DFT results

[PBE+D3(BJ)] Sc2Sb2S3Te3 (C2/m): VRH shear modulus G = 22.41 GPa, Hill-averaged Young's modulus = 55.20 GPa
[PET-OMAD-S (machine-learned potential)] Cs2Ag2Br3Cl3 (Fmm2): VRH shear modulus G = 9.69 GPa, Hill-averaged Young's modulus = 24.92 GPa, isotropic Poisson ratio (VRH) = 0.286, longitudinal sound speed in the polycrystalline material = 2.618 km s⁻¹, vt (polycrystal) = 1.433 km s⁻¹, ΘD (elastic) = 154.6 K
[PET-OMat-S (machine-learned potential)] MgHg3S4 (Pm): VRH shear modulus G = 16.88 GPa, Hill-averaged Young's modulus = 45.59 GPa, isotropic Poisson ratio (VRH) = 0.350, longitudinal sound speed in the polycrystalline material = 3.485 km s⁻¹, vt (polycrystal) = 1.673 km s⁻¹, ΘD (elastic) = 189.1 K
[SevenNet-l3i5 (machine-learned potential)] Zr2TiSiO8 (Cmmm): VRH shear modulus G = 103.5 GPa, Hill-averaged Young's modulus = 268.8 GPa, isotropic Poisson ratio (VRH) = 0.298, longitudinal sound speed in the polycrystalline material = 8.718 km s⁻¹, vt (polycrystal) = 4.673 km s⁻¹, ΘD (elastic) = 692.8 K